formula	case	theory	remark	result
InGaZnO4 in the amorphous state	Zn atom (bonded to 4 O; 2.44 Å from the defect) at interstitial H (charge -1; as a hydroxyl; nearest metals Zn at 2.4 Å, Zn at 2.4 Å, Zn at 2.5 Å, In at 2.7 Å and Ga at 2.8 Å)	HSE06 on r²SCAN geometries	such values missed their lab check; a learned potential made the glass; metals trap two of the electrons, and in HSE06 such forms are almost never as stable as charge +1; includes a lasting rearrangement of the glass	quadrupole coupling C_Q of ⁶⁷Zn 18.6 MHz
a-In–Ga–Zn–O with cation ratio In:Ga:Zn = 1:1:2	Zn atom (bonded to 4 O; 2.30 Å from the defect) at interstitial H (charge +1; as a hydroxyl; nearest metals Zn at 2.3 Å, In at 2.5 Å, Zn at 2.6 Å, In at 2.7 Å and Zn at 3.2 Å)	HSE06 on r²SCAN geometries	such values missed their lab check; a learned potential made the glass	quadrupole coupling C_Q of ⁶⁷Zn -9.8 MHz
a-In–Ga–Zn–O with cation ratio In:Ga:Zn = 1:2:1	Zn atom (bonded to 4 O; to 5 O without the defect; 2.43 Å from the defect) at interstitial H (charge +1; as a hydroxyl; nearest metals Zn at 2.4 Å, In at 2.6 Å, In at 2.6 Å, Ga at 2.9 Å and Ga at 3.0 Å)	HSE06 on r²SCAN geometries	such values missed their lab check; a learned potential made the glass	quadrupole coupling C_Q of ⁶⁷Zn 36.3 MHz
amorphous In-Ga-Zn oxide (In:Ga:Zn = 1:3:6)	Zn atom (bonded to 4 O at 1.90 to 2.14 Å), defect-free, quenched sample 4	r2SCAN meta-GGA	such values missed their lab check; a learned potential made the glass	quadrupole coupling C_Q of ⁶⁷Zn 26.9 MHz; field-gradient asymmetry η 0.82
amorphous In-Ga-Zn oxide (In:Ga:Zn = 1:1:4)	Zn atom (bonded to 3 O and 1 H; to 4 O without the defect; 1.73 Å from the defect) at an O vacancy holding two H (charge 0; as two H on metals; the missing O was bonded to 1 Ga and 2 Zn; nearest metals Zn at 1.8 Å, Zn at 1.9 Å, Ga at 2.4 Å, Zn at 3.3 Å and Ga at 3.3 Å)	LAK on r²SCAN geometries	such values missed their lab check; a learned potential made the glass	quadrupole coupling C_Q of ⁶⁷Zn -15.9 MHz
a-In–Ga–Zn–O with cation ratio In:Ga:Zn = 5:1:6	Zn atom (bonded to 4 O; 1.90 Å from the defect) at an O vacancy holding one H (charge -1; as H on metal; the missing O was bonded to 1 In, 1 Ga and 2 Zn; nearest metals Zn at 1.9 Å, Ga at 1.9 Å, In at 2.2 Å, Zn at 2.3 Å and Zn at 3.4 Å)	LAK on r²SCAN geometries	such values missed their lab check; a learned potential made the glass; it may ionize in a larger cell; metals trap two of the electrons, and in HSE06 such forms are almost never as stable as charge +1; the sign means little, as η is near 1	quadrupole coupling C_Q of ⁶⁷Zn 35.9 MHz
amorphous In-Ga-Zn oxide (In:Ga:Zn = 3:1:1)	Zn atom (bonded to 4 O at 1.88 to 2.09 Å), defect-free, quenched sample 1	LAK on r²SCAN geometries	such values missed their lab check; a learned potential made the glass	quadrupole coupling C_Q of ⁶⁷Zn 21.6 MHz
a-In–Ga–Zn–O with cation ratio In:Ga:Zn = 4:2:3	Zn atom (bonded to 4 O at 1.93 to 2.00 Å) (the higher in coupling of 2 such), defect-free, quenched sample 3	HSE06 on r²SCAN geometries	such values missed their lab check; a learned potential made the glass	quadrupole coupling C_Q of ⁶⁷Zn 13.3 MHz
amorphous In-Zn-O with In:Zn = 1:5	Zn atom (bonded to 5 O; 3.84 Å from the defect) at an O vacancy holding two H (charge +2; as one H on metal and a hydroxyl; the missing O was bonded to 1 In and 3 Zn; nearest metals Zn at 1.9 Å, Zn at 2.2 Å, In at 2.3 Å, Zn at 2.8 Å and Zn at 3.1 Å)	r2SCAN meta-GGA	such values missed their lab check; a learned potential made the glass	quadrupole coupling C_Q of ⁶⁷Zn 23.5 MHz; field-gradient asymmetry η 0.17
a-In–Ga–Zn–O with cation ratio In:Ga:Zn = 1:3:2	Zn atom (bonded to 4 O; 3.56 Å from the defect) at an O vacancy holding two H (charge 0; as two H on metals; the missing O was bonded to 2 Ga and 1 Zn; nearest metals Ga at 1.9 Å, Ga at 2.0 Å, Zn at 2.2 Å, Ga at 3.1 Å and Ga at 3.2 Å)	HSE06 on r²SCAN geometries	such values missed their lab check; a learned potential made the glass	quadrupole coupling C_Q of ⁶⁷Zn -34.1 MHz
amorphous In-Zn-O with In:Zn = 1:1	Zn atom (bonded to 5 O; 3.23 Å from the defect) at interstitial H (charge -1; as H on metal; nearest metals Zn at 1.8 Å, In at 1.9 Å, Zn at 2.0 Å, Zn at 3.0 Å and In at 3.1 Å)	r2SCAN meta-GGA	such values missed their lab check; a learned potential made the glass; it may ionize in a larger cell; usually not the lowest form at this charge	quadrupole coupling C_Q of ⁶⁷Zn 11.4 MHz; field-gradient asymmetry η 0.26
a-In–Ga–Zn–O with cation ratio In:Ga:Zn = 2:1:2	Zn atom (bonded to 4 O; 3.37 Å from the defect) at interstitial H (charge -1; as H on metal; nearest metals Zn at 1.8 Å, In at 1.9 Å, Zn at 2.4 Å, In at 3.3 Å and Zn at 3.4 Å)	LAK on r²SCAN geometries	such values missed their lab check; a learned potential made the glass; usually not the lowest form at this charge	quadrupole coupling C_Q of ⁶⁷Zn 17.0 MHz
amorphous Ga-Zn oxide (Ga:Zn = 1:2)	Zn atom (bonded to 4 O; 3.96 Å from the defect) at an O vacancy holding one H (charge -1; as H on metal; the missing O was bonded to 2 Ga and 1 Zn; nearest metals Ga at 1.6 Å, Ga at 1.7 Å, Zn at 2.1 Å, Zn at 2.6 Å and Zn at 3.5 Å)	LAK on r²SCAN geometries	such values missed their lab check; a learned potential made the glass; metals trap two of the electrons, and in HSE06 such forms are almost never as stable as charge +1	quadrupole coupling C_Q of ⁶⁷Zn 33.6 MHz
amorphous In-Zn-O with In:Zn = 1:3	Zn atom (bonded to 4 O; 3.70 Å from the defect) at an O vacancy holding one H (charge -1; as H on metal; the missing O was bonded to 1 In and 3 Zn; nearest metals Zn at 1.5 Å, Zn at 1.8 Å, In at 2.0 Å, Zn at 2.5 Å and Zn at 3.1 Å)	r2SCAN meta-GGA	such values missed their lab check; a learned potential made the glass; it may ionize in a larger cell; metals trap two of the electrons, and in HSE06 such forms are almost never as stable as charge +1	quadrupole coupling C_Q of ⁶⁷Zn 21.9 MHz; field-gradient asymmetry η 0.19
a-In–Ga–Zn–O with cation ratio In:Ga:Zn = 3:1:2	Zn atom (neighbours O at 1.90, 1.99 and 2.09 Å; H at 1.65 Å; nearest metal Zn at 2.77 Å; 1.65 Å from the defect) at an O vacancy holding one H (charge +1; as H on metal; the missing O was bonded to 1 In, 1 Ga and 2 Zn; nearest metals Zn at 2.0 Å, Zn at 2.0 Å, In at 2.5 Å, Ga at 2.9 Å and Ga at 3.2 Å)	LAK on r²SCAN geometries	such values missed their lab check; a learned potential made the glass	quadrupole coupling C_Q of ⁶⁷Zn 20.1 MHz; field-gradient asymmetry η 0.48
amorphous In-Zn-O with In:Zn = 1:2	Zn atom (bonded to 4 O; 3.53 Å from the defect) at an O vacancy (charge 0; the missing O was bonded to 2 In and 2 Zn; nearest metals In at 2.0 Å, Zn at 2.0 Å, Zn at 2.1 Å, In at 2.4 Å and Zn at 3.4 Å)	HSE06 on r²SCAN geometries	such values missed their lab check; a learned potential made the glass; it may ionize in a larger cell; the sign means little, as η is near 1	quadrupole coupling C_Q of ⁶⁷Zn 20.1 MHz